formula & symmetry & case & functional & remark & work function [eV] \\
\hline
HfPdSb (hafnium palladium antimonide) & Pnma & (010) surface, 8.7 Å thick film & MS-PBEl & - & 4.03 \\
Sc3GaO & P63/mmc & (10-10) surface, 21.0 Å film & GGA-PBEsol & - & 3.97 \\
ScAuGa intermetallic & P63/mmc & (11-20) surface, 8.8 Å thick film & LDA & - & 4.41 \\
CrRu3 intermetallic & Pmmn & (001) surface, 4.6 Å thick film & r2SCAN+rVV10 & - & 4.91 \\
SrAuZn3 intermetallic & I4mm & (100) surface, 8.5 Å thick film & HSE06 & - & 3.31 \\
ScTa2Ga4 & - & (101) film, about 13 Å thick (on the ordered crystal's own axes) & rMS-RPBEl & - & 4.39 \\
Ta4GeSi & - & (101) film, about 8 Å thick, with Pb for the outermost Ge & BEEF-vdW & - & 4.27 \\
Ta5Rh intermetallic & Cmmm & (010) surface, 6.8 Å thick film & HSE06 & - & 4.86 \\
HfB2 (hafnium boride) & - & (10-11) surface slab, about 15 Å thick, with vanadium in place of the outermost hafnium & N12 & - & 4.56 \\
Sr2PbGe2 (strontium lead germanide) & Cmmm & (100) surface, 8.1 Å thick film & v2-sregTM & - & 3.20 \\
Rh5NiIn6 intermetallic & P2/m & (001) surface, 13.7 Å thick film & r²SCAN & doubtful: the k-mesh, or the interpolation on it, may be too coarse & 4.61 \\
TiW2NbO8 & - & (010) film, about 10 Å thick (on the ordered crystal's own axes), with S for the outermost O & GGA-PBEsol & - & 4.86 \\
La3P2S & P-3m1 & (11-20) surface, 4.2 Å film & r²SCAN & - & 2.25 \\
TiNb intermetallic & - & (110) surface slab, about 14 Å thick, with zinc in place of the outermost niobium & r²SCAN & - & 3.69 \\
Ti6CoSe2 (titanium cobalt selenide) & P-62m & (10-10) surface, 5.9 Å thick film & vdW-DF3-opt2 & - & 3.99 \\
Mg4AgGa5 intermetallic & P4/mmm & (101) surface, 8.9 Å thick film & r²SCAN & doubtful: the cells may differ in a second way, such as a distortion that only some of them made, so their differences needn't come from the stated change & 3.93 \\
BaPt2GeBi & P21/m & (100) surface, 14.3 Å film & HISS & - & 3.68 \\
Mg2NbIr intermetallic & F-43m & (110) surface, 4.5 Å thick film & N12 & - & 3.51 \\
CrB-type SrGe(001) & Cmcm & 6.2 Å thick film & r2SCAN+SOC & - & 2.97 \\
CaCo2As2 (calcium cobalt arsenide) & P4/nmm & (100) surface, 4.0 Å thick film & r²SCAN & - & 3.64 \\
MgZrPd2 intermetallic & - & (110) surface slab, about 9 Å thick, with tin in place of the outermost magnesium & optB86b-vdW & - & 4.30 \\
BaSr2Cu intermetallic & - & (11-20) surface slab, slab thickness of about 9 Å, indexed in the ordered cell, Ba atoms nearest the surface replaced with Eu & HSE06 & doubtful: this k-mesh is coarse for a metal & 2.65 \\
YAuIn intermetallic & P-62m & (10-10) surface, 13.2 Å thick film & MVS & - & 3.47 \\
Ta2NiGe (tantalum nickel germanide) & P21/m & (100) surface, 9.6 Å thick film & GGA-PBEsol & - & 3.79 \\
Ta5W4 intermetallic & I4/mmm & (110) surface, 13.7 Å thick film & GGA-PBEsol & - & 4.87 \\
Ta2NbW3 intermetallic & Cmmm & (010) surface, 6.8 Å thick film & r2SCAN+D3(BJ) & - & 4.79 \\
Zr2Se3Te & - & free-standing 2D crystal & GGA-PBEsol & - & 5.09 \\
Sc6Ru5Ge & Immm & (001) surface, 20.2 Å film & HSE06 & - & 4.01 \\
NiGe2 (nickel germanide) & Fm-3m & (111) surface, 13.1 Å thick film & GAM & - & 4.24 \\
CaCu4Zn2 intermetallic & I4/mmm & (101) surface, 11.7 Å thick film & SOGGA & - & 4.39 \\
La2Sb (lanthanum antimonide) & P4/nmm & (101) surface, 16.4 Å thick film & r2SCAN+SOC & - & 2.50 \\
Cs2HgBr (cesium mercury bromide) & Cmcm & (001) surface, 7.7 Å thick film & r2SCAN+SOC & - & 1.90 \\